First-principles data

formula; symmetry; system; theory; remark; result
Ta₃N₅ in non-crystalline form; -; reaction Ta-N + H2S → Ta-SH + H-N of one molecule with one Ta-N bond, single representative site, r(Ta–N) = 2.09 Å, 5 N on the attacked Ta, 4 Ta on the leaving N, angles to the bond 97°/99°/148°; PBE0-D3(BJ) on r2SCAN+rVV10 geometries; "a learned potential made the glass; the attacked bond doesn't fully break"; "calculated gap of the cell at Γ (at the transition state) 2.94 eV; calculated gap of the cell at Γ (in the product) 2.88 eV"
clean W(110); -; "surface W atom (bonded to 10 W, and to S of the adsorbate; level with the adsorbate-free surface's top heavy atom; one of 3 alike) beside reacted SF4 (split into S (on W) and 4 × F (on W)), adsorbed at an areal density of 0.88/nm²"; r2SCAN+rVV10; other products may be lower; "shortest bond length W-W 2.65 Å; longest bond length W-W 3.32 Å; bond length W-S (to the adsorbate) 2.41 Å"
lone Ti ad-atom directly on NiAl(110), with no layer in between; -; -; transition-state theory on r2SCAN+rVV10; this method missed its lab check on barriers; "rate per path of hopping in the easiest direction (25 °C) 2.7e+06 s⁻¹; rate per path of hopping in the easiest direction (100 °C) 5.5e+07 s⁻¹; rate per path of hopping in the easiest direction (250 °C) 1.7e+09 s⁻¹; rate per path of hopping in the easiest direction (400 °C) 1.1e+10 s⁻¹"
yttrium aluminum garnet (Y₃Al₅O₁₂); -; Sr_Y defect, Δμ_i = 0 for all elements, relative to the elemental phases; HSE06; "a hybrid suits this metal reservoir poorly; not checked against measurements"; "formation energy with Fermi level in mid gap 3.25 eV; most stable charge with Fermi level in mid gap -1 e; formation energy with Fermi level at valence band top (charge +1) 4.66 eV; formation energy with Fermi level at valence band top (charge -1) 6.39 eV"
short-circuited Ru(0001)/wurtzite Al₀.₆₇Sc₀.₃₃N(0001)/Ru(0001) capacitor; -; 10 cation planes thick, ordered alloy with zigzag chains of the rarer cation, hcp Ru strained to fit the film, abrupt single-domain model, planes counted from the interface that the polarization points away from; r2SCAN+rVV10; not checked against measurements; "density of states at the Fermi level in cation plane 1 0.027 per eV per cation; density of states at the Fermi level in cation plane 2 0.0027 per eV per cation; density of states at the Fermi level in cation plane 3 0.00035 per eV per cation; density of states at the Fermi level in cation plane 4 4.8e-05 per eV per cation; density of states at the Fermi level in cation plane 5 1.5e-05 per eV per cation; density of states at the Fermi level in cation plane 6 3.5e-05 per eV per cation"
single N₂ molecule in an interstitial position in amorphous 1:2 In-Ga oxide; -; -; DD-PBE0; "a learned potential made the glass; not checked against measurements; a lower hop is often missed; one hop doesn't show how mobile it is"; standard deviation over sites beside voids of the lowest single-hop barrier (charge 0, N2 moves to another place) 0.72 eV
cubic yttria; Ia-3; N_O-Al_Y complex, q = 0, point group C1; PBEsol at r2SCAN's lattice; -; "mean distance from Al to 3 O neighbours (for the defect's Al) 1.881 Å; bond length N-Al (at the defect) 1.948 Å"
β-Si3N4(0001) with 6.0 NH2 and 6.0 NH per nm²; -; "reaction N-H* + N-Zr(C5H5)(NMe2)2* → (N)2Zr(C5H5)(NMe2)* + HNMe2 (later ligand exchange; following N-H* + ZrCp(NMe2)3 → N-Zr(C5H5)(NMe2)2* + HNMe2; the grafted Zr is bonded to one NH of the surface), 1.50 nm² cell"; RPBE//r2SCAN+rVV10; "r2SCAN+rVV10 missed its lab check on barriers; may be largely strain"; "activation barrier 1.14 eV; reverse barrier (from the adsorbed products) 1.22 eV"
Si2Cl6 adsorbed on bare Pd(111); -; coverage 0.95 per nm², intact; r2SCAN+rVV10; at best metastable, as a reacted form is lower in r2SCAN+rVV10; "net Bader charge on the adsorbate -0.02 e; work function change on adsorption -0.70 eV"
periclase (magnesia); -; Li_Mg-Ga_Mg complex, charge -1, spin 1/2, about C2v symmetry, nucleus: Mg with 6 O at 2.07 to 2.14 Å, 4.09 Å from the atom with the most spin, mean of 2 alike; PBEsol on HSE06 geometries; "this charge is never the stable one; the isotropic part lacks core polarization"; "isotropic ²⁵Mg hyperfine coupling a -8.44 MHz; axial ²⁵Mg hyperfine coupling b (A∥ = a + 2b) -0.25 MHz"
SiGe etching by aqueous HF₂⁻ plus NH₄⁺ (cluster SiH₃-GeH₃, Si-Ge bond broken); -; reactants plus 3 explicit H2O, preformed etchant complex conc. 1 M, associative mechanism; ωB97M-V/SMD//B3LYP-D4; "this method missed its lab check; the change with temperature is unreliable; rough, as its top isn't a saddle; ωB97M-V's barriers for Ge and SiGe are far above those from measured etch rates"; "Gibbs energy barrier at 80 °C (largest rise from the reactants or any minimum reached first) 89.3 kJ/mol; log10 of the Eyring rate per bond in s⁻¹ (80 °C, 1 mol/L of preassociated etchant) -0.3"
MgAl2O4 spinel; Fd-3m; Sn on Mg's site, with the pure elements as reservoirs; HSE06; not checked against measurements; "formation energy with Fermi level in mid gap 5.27 eV; most stable charge with Fermi level in mid gap 2 e; formation energy with Fermi level at valence band top (charge +2) -1.91 eV; formation energy with Fermi level at valence band top (charge +1) 2.19 eV; formation energy with Fermi level at valence band top (charge 0) 6.73 eV"
monoclinic zirconium dioxide; P2₁/c; Ga_Zr-C_O complex, charge +2, spin 1/2, on the O site with 3 Zr at a mean 2.09 Å, about C1 symmetry, nucleus: O with 1 Ga at 1.93 Å and 3 Zr at 2.14 to 2.29 Å, 3.07 Å from the atom with the most spin; r2SCAN on HSE06 geometries; -; "quadrupole coupling eQVzz/h of ¹⁷O -2.53 MHz; net spin on the atom (in its Voronoi cell) 0.016 electrons"
lone Na ad-atom directly on AlN(10-10), with no layer in between; -; -; transition-state theory on r2SCAN+rVV10; this method missed its lab check on barriers; "rate per path of hopping in the second easiest direction (25 °C) 0.53 s⁻¹; rate per path of hopping in the second easiest direction (100 °C) 280 s⁻¹; rate per path of hopping in the second easiest direction (250 °C) 340000 s⁻¹; rate per path of hopping in the second easiest direction (400 °C) 1.8e+07 s⁻¹"
MoC; P-6m2; Os migration by the vacancy mechanism, on C's site, paired with a vacancy of C; RPBE on r2SCAN geometries; the same calculation in r2SCAN missed its lab check; activation energy of diffusion at a fixed vacancy concentration 1.65 eV
a-InGaZnO₄ dosed with 3.4 HCl per nm², starting from the bare surface; -; recoil ejection of Cl from the surface, Cl recoil perpendicular to and away from the surface, site 0.01 Å below the outermost atom, 1 Cl–In surface bond, cell area 1.16 nm², 0 K; r2SCAN molecular dynamics; "not checked against measurements; the fragment may still share charge with the slab where its flight was stopped; a learned potential made the glass"; outward kinetic energy left to the Cl once it has escaped (estimated after a recoil of 4.921 eV) 0.26 eV
amorphous InGaZnO_x (In/Ga/Zn molar ratio 1/2/1); -; "O atom (bonded to 1 In, 1 Ga and 1 Zn; 3.12 Å from the defect) at interstitial H (charge -1; as H on metal; nearest metals Ga at 1.6 Å, Ga at 2.7 Å, Zn at 2.7 Å, Zn at 3.0 Å and Zn at 3.3 Å)"; LAK on r2SCAN geometries; "such values missed their lab check; a learned potential made the glass; usually not the lowest form at this charge"; quadrupole coupling C_Q of ¹⁷O 4.52 MHz
coherent, periodic (111) multilayer of perovskite-phase CaTiO₃ and CaZrO₃; -; period of 3 + 1 cation planes, relaxed to zero stress; r2SCAN+rVV10; not checked against measurements; energy relative to 0.75 perovskite CaTiO3 + 0.25 perovskite CaZrO3 56.0 meV per formula unit
the aqueous oxidation of the Si-As bond of SiF3-AsH2 (a cluster model of arsenic-doped silicon) by peracetic acid; -; 3 further explicit waters, etchant at 1 mol/L, multistep oxidation; ωB97M-V/SMD//B3LYP-D4; this method missed its lab check; "gas-phase electronic part of the Gibbs energy barrier at 25 °C 16.0 kJ/mol; continuum solvation part of the Gibbs energy barrier at 25 °C -6.8 kJ/mol; zero-point part of the Gibbs energy barrier at 25 °C 3.4 kJ/mol; thermal enthalpy part of the Gibbs energy barrier at 25 °C -0.9 kJ/mol; entropic (-TΔS) part of the Gibbs energy barrier at 25 °C 56.8 kJ/mol"
amorphous Ga-Zn mixed oxide with a molar Ga-to-Zn ratio of 2:1; -; "H atom (neighbours Ga at 1.64 Å (which has 3 O), Zn at 1.82 Å (3 O); nearest O at 2.72 and 2.81 Å) at interstitial H (charge -1; as H on metal; nearest metals Ga at 1.6 Å, Zn at 1.8 Å, Zn at 3.0 Å, Ga at 3.4 Å and Ga at 3.4 Å)"; HSE06 on r2SCAN geometries; "such values missed their lab check, which had only other elements; a learned potential made the glass; usually not the lowest form at this charge"; "quadrupole coupling C_Q of ²H 0.072 MHz; field-gradient asymmetry η 0.20"
splitting of Rh(CH₂CHCH₂)(CO)₂* into Rh(CH₂CHCH)(CO)₂* and H* on Si-terminated RhSi(011) in the MnP structure type, indexed with b < a < c, precovered by 12.6 Si per square nanometre; -; surface cell area 1.58 nm²; RPBE//rev-vdW-DF2; "the surface itself rearranges; the search may have missed a lower arrangement of the layer; it binds differently on the clean surface"; energy of the transition state less that on the clean surface, both relative to the gas 0.60 eV
the reaction Cu(cyclo[CCHCHCHCH])* → Cu* + cyclo[CCHCHCHCH]* on Al/Cu-terminated η2-CuAl(001) (axes b < c < a); -; -; RPBE//rev-vdW-DF2; -; activation barrier from the adsorbed reactant 0.58 eV
hafnium; P6₃/mmc; Cᵢ defect, CH₄ and H₂ partial pressures of 1 bar each, compound formation neglected; PBEsol on rescaled r2SCAN geometries; "the same calculation in r2SCAN missed its lab check on heats of solution; beyond the dilute limit, so only a formal value"; "log10 of the solubility in C atoms per host atom (100 °C) 17.2; log10 of the solubility in C atoms per host atom (400 °C) 11.9; log10 of the solubility in C atoms per host atom (800 °C) 9.6"
amorphous Ga-Zn mixed oxide with a molar Ga-to-Zn ratio of 5:1; -; O atom (bonded to 3 Ga at 1.84 to 1.97 Å), no defects, quench #3; r2SCAN with semicore states; "such values missed their lab check; a learned potential made the glass"; quadrupole coupling C_Q of ¹⁷O 5.70 MHz